[DFT-PBEsol] AmOBr (space group P4/nmm): maximum atom-resolved spin moment = 6.004 μB